Computed values

Formula & Space group & Theory & Result \\
\hline
Ag$_{2}$Au$_{9}$Sn & P4/mmm & r²SCAN & density of states at the Fermi level with spin-orbit coupling 0.36 per eV per atom \\
PbMnGe2Cl8 & P-1 & HSE & computed smallest direct band-gap energy E$_{g}$,dir 4.17 eV; computed fundamental gap including spin–orbit effects 3.58 eV \\
Ca2YSe3 & P-3m1 & r2SCAN+rVV10 & principal component of the electric field gradient at the calcium site -0.09 ×10²¹ V/m²; η of the EFG at Ca 0.00; Ca quadrupolar coupling constant C$_{Q}$ (absolute value) 0.092 MHz; highest Ca NQR frequency 0.020 MHz; principal component of the electric field gradient at the yttrium site -0.26 ×10²¹ V/m²; η of the EFG at Y 0.00 \\
Ba$_{5}$O(PO$_{4}$)$_{3}$ & P6$_{3}$/m & r²SCAN & single-crystal elastic constant C11 103 GPa; single-crystal elastic constant C12 49.6 GPa; single-crystal elastic constant C13 47.9 GPa; single-crystal elastic constant C33 122 GPa; single-crystal elastic constant C44 28.2 GPa \\
Hf$_{6}$IrGa$_{2}$ & P$\bar{6}$2m & r²SCAN & resistivity–mean free path product along the worst axis 24.1 ×10⁻¹⁶ Ω m² \\
Mg$_{3}$Pt$_{2}$Cu & Cmmm & r²SCAN & resistivity–mean free path product along the worst axis 10.8 ×10⁻¹⁶ Ω m² \\
KNaCoCl$_{4}$ & P2$_{1}$/m & r2SCAN+U+rVV10 & average QTAIM charge of K 0.87 e; average QTAIM charge of Na 0.89 e; average QTAIM charge of Co 1.20 e; average QTAIM charge of Cl -0.74 e \\
V$_{4}$Mo$_{3}$Ir & P4/mmm & r²SCAN & imaginary dielectric function ε$_{2}$ (interband only) at 0.5 eV 110; imaginary dielectric function ε$_{2}$ (interband only) at 0.75 eV 70; imaginary dielectric function ε$_{2}$ (interband only) at 1 eV 55; imaginary dielectric function ε$_{2}$ (interband only) at 1.25 eV 44; imaginary dielectric function ε$_{2}$ (interband only) at 1.5 eV 35; imaginary dielectric function ε$_{2}$ (interband only) at 2 eV 31 \\